{"formula": "MnNb2C2", "sg": "P4/mbm", "xc": "PBE", "lattice constant a [Å]": 5.955, "lattice constant c [Å]": 3.115}
{"formula": "8H-carborundum", "xc": "PBE", "lattice constant a [Å]": 3.095, "lattice constant c [Å]": 20.24, "density [g/cm³]": 3.171, "mean distance to the nearest neighbour [Å]": 1.895, "shortest distance from Si to its first shell of neighbours [Å]": 1.895, "longest distance from Si to its first shell of neighbours [Å]": 1.903, "experiment": "a = 3.079, c = 20.147 Å (8H); SiC (phase not stated): density = 3.22 g/cm³ (298 K)"}
{"formula": "AlB2-type niobium diboride", "case": "biaxially strained by +2.4% in the (0001) plane", "xc": "PBEsol", "lattice constant a [Å]": 3.170, "lattice constant c [Å]": 3.227, "density [g/cm³]": 6.769, "mean distance to the nearest neighbour [Å]": 2.034, "shortest distance from B to its first shell of neighbours [Å]": 1.830, "longest distance from B to its first shell of neighbours [Å]": 1.830, "experiment": "unstrained NbB2 (C32, P6/mmm): a = 3.1, c = 3.31 Å; unstrained NbB2 (hexagonal, P6/mmm): density = 6.98 g/cm³"}
{"formula": "HfSiO4", "sg": "I-4m2", "case": "+1.5% biaxial strain in the (001) plane", "xc": "LDA", "lattice constant a [Å]": 3.737, "lattice constant c [Å]": 9.603, "density [g/cm³]": 6.700, "mean distance to the nearest neighbour [Å]": 1.825, "shortest distance from Si to its first shell of neighbours [Å]": 1.729, "longest distance from Si to its first shell of neighbours [Å]": 1.889, "experiment": "unstrained HfSiO4 (hafnon (zircon type), I41/amd): density = 6.97 g/cm³"}
{"formula": "CdCrO2", "sg": "P21/m", "xc": "PBEsol", "remark": "doubtful", "lattice constant a [Å]": 4.270, "lattice constant b [Å]": 3.818, "lattice constant c [Å]": 6.927, "β of the conventional cell [°]": 93.71}
{"formula": "W2Se3Te", "case": "2D sheet, uniaxial strain εyy = +3%, y in-plane and ⊥ shortest lattice vector", "xc": "PBEsol", "lattice constant a [Å]": 3.309, "lattice constant b [Å]": 5.918, "mean distance to the nearest neighbour [Å]": 2.557, "height between the outermost atoms [Å]": 3.520, "shortest distance from W to its first shell of neighbours [Å]": 2.526, "longest distance from W to its first shell of neighbours [Å]": 2.721}
{"formula": "Ni8Ge3Si", "sg": "Pmm2", "case": "+1.5% [010] uniaxial strain", "xc": "r2SCAN", "lattice constant a [Å]": 3.943, "lattice constant b [Å]": 5.086, "lattice constant c [Å]": 6.821, "density [g/cm³]": 8.685, "mean distance to the nearest neighbour [Å]": 2.349, "shortest distance from Ge to its first shell of neighbours [Å]": 2.268}
{"formula": "corundum-type diindium trioxide", "case": "biaxially strained by -1% in the (0001) plane", "xc": "PBE", "lattice constant a [Å]": 5.525, "lattice constant c [Å]": 14.92, "density [g/cm³]": 7.014, "mean distance to the nearest neighbour [Å]": 2.149, "shortest distance from In to its first shell of neighbours [Å]": 2.149, "longest distance from In to its first shell of neighbours [Å]": 2.281, "experiment": "unstrained In2O3 (corundum type, R-3c): a = 5.49, c = 14.52 Å; unstrained In2O3 (hexagonal, R-3c): density = 7.311 g/cm³"}
{"formula": "NiFeAg2O4", "sg": "C2/c", "xc": "PBE+U", "lattice constant a [Å]": 8.900, "lattice constant b [Å]": 8.673, "lattice constant c [Å]": 6.413, "β of the conventional cell [°]": 131.8}
{"formula": "Ni2Er4C5", "sg": "Pmm2", "xc": "PBE", "lattice constant a [Å]": 3.587, "lattice constant b [Å]": 11.53, "lattice constant c [Å]": 3.671}
{"formula": "Ni8CoFe3", "sg": "P2/m", "xc": "PBE", "lattice constant a [Å]": 5.026, "lattice constant b [Å]": 3.525, "lattice constant c [Å]": 7.906, "density [g/cm³]": 8.664, "mean distance to the nearest neighbour [Å]": 2.490, "β of the conventional cell [°]": 107.8}
{"formula": "Li3Fe4CdO8", "sg": "C2/m", "xc": "PBE+U", "lattice constant a [Å]": 10.51, "lattice constant b [Å]": 6.082, "lattice constant c [Å]": 6.226, "β of the conventional cell [°]": 125.2}
{"formula": "NbRuN2", "sg": "P4/mmm", "case": "under 3 GPa pressure", "xc": "PBE", "lattice constant a [Å]": 3.096, "lattice constant c [Å]": 4.304, "density [g/cm³]": 8.934, "mean distance to the nearest neighbour [Å]": 2.152, "shortest distance from Ru to its first shell of neighbours [Å]": 2.152, "longest distance from Ru to its first shell of neighbours [Å]": 2.189}
{"formula": "NbTaO5", "sg": "Cm", "xc": "PBEsol", "lattice constant a [Å]": 12.94, "lattice constant b [Å]": 3.835, "lattice constant c [Å]": 3.903, "density [g/cm³]": 6.068, "mean distance to the nearest neighbour [Å]": 1.883, "β of the conventional cell [°]": 90.49}
{"formula": "InCuAu", "sg": "Cmcm", "case": "biaxially strained by -2% in the (001) plane", "xc": "PBE", "lattice constant a [Å]": 3.196, "lattice constant b [Å]": 14.08, "lattice constant c [Å]": 4.616, "density [g/cm³]": 12.00, "mean distance to the nearest neighbour [Å]": 2.721, "shortest distance from Cu to its first shell of neighbours [Å]": 2.712}
{"formula": "Ta", "sg": "Im-3m", "xc": "PBEsol", "lattice constant a [Å]": 3.282, "density [g/cm³]": 17.00, "mean distance to the nearest neighbour [Å]": 2.843, "experiment": "a = 3.303 Å (body-centered cubic, 293 K), density = 16600 kg/m³ (at STP)"}
{"formula": "AuInTe2", "sg": "P-6m2", "case": "at 2 GPa", "xc": "LDA", "lattice constant a [Å]": 4.577, "lattice constant c [Å]": 20.47, "density [g/cm³]": 7.606, "mean distance to the nearest neighbour [Å]": 2.728, "shortest distance from Au to its first shell of neighbours [Å]": 2.642, "change in volume [%]": -5.338}
{"formula": "delta-AuSn", "sg": "P63/mmc", "case": "+2% uniaxial strain along [1-100]", "xc": "PBE", "lattice constant a [Å]": 4.463, "lattice constant c [Å]": 5.650, "density [g/cm³]": 10.96, "mean distance to the nearest neighbour [Å]": 2.871, "shortest distance from Sn to its first shell of neighbours [Å]": 2.917, "longest distance from Sn to its first shell of neighbours [Å]": 2.922, "experiment": "unstrained AuSn (NiAs type, P63/mmc): a = 4.32, c = 5.52 Å, density = 11.6 g/cm³"}
{"formula": "Al2Ga2Sb3As", "sg": "R3m", "case": "biaxially strained by +0.5% in the (11-20) plane", "xc": "PBE", "lattice constant a [Å]": 4.348, "lattice constant c [Å]": 42.22, "density [g/cm³]": 4.584, "mean distance to the nearest neighbour [Å]": 2.619, "shortest distance from Ga to its first shell of neighbours [Å]": 2.507, "longest distance from Ga to its first shell of neighbours [Å]": 2.690}
{"formula": "NbTaS5", "sg": "Amm2", "case": "under 1.5 GPa pressure", "xc": "PBE", "lattice constant a [Å]": 4.745, "lattice constant b [Å]": 4.885, "lattice constant c [Å]": 14.63, "density [g/cm³]": 4.252, "mean distance to the nearest neighbour [Å]": 2.380, "shortest distance from S to its first shell of neighbours [Å]": 2.337}
{"formula": "Al3AsSb2", "sg": "Imm2", "case": "biaxially strained by +0.8% in the (001) plane", "xc": "LDA", "lattice constant a [Å]": 4.257, "lattice constant b [Å]": 12.76, "lattice constant c [Å]": 5.907, "density [g/cm³]": 4.134, "mean distance to the nearest neighbour [Å]": 2.526, "shortest distance from Sb to its first shell of neighbours [Å]": 2.639}
{"formula": "Si8Ge7C", "sg": "F-43m", "xc": "PBEsol", "lattice constant a [Å]": 10.82, "density [g/cm³]": 3.906, "mean distance to the nearest neighbour [Å]": 2.262, "shortest distance from Ge to its first shell of neighbours [Å]": 2.348, "longest distance from Ge to its first shell of neighbours [Å]": 2.439}
{"formula": "HfBi2PbO6", "sg": "R32", "case": "under 6 GPa pressure", "xc": "r2SCAN", "lattice constant a [Å]": 6.102, "lattice constant c [Å]": 14.34, "density [g/cm³]": 9.694, "mean distance to the nearest neighbour [Å]": 2.129, "mean distance from the Hf site to its 3 nearest neighbours [Å]": 1.922}
{"formula": "Hf2Zr2NbN5", "sg": "I4/mmm", "case": "at 2.5 GPa", "xc": "PBE", "lattice constant a [Å]": 3.192, "lattice constant c [Å]": 22.72, "density [g/cm³]": 10.07, "mean distance to the nearest neighbour [Å]": 2.239, "shortest distance from Nb to its first shell of neighbours [Å]": 2.257, "longest distance from Nb to its first shell of neighbours [Å]": 2.268}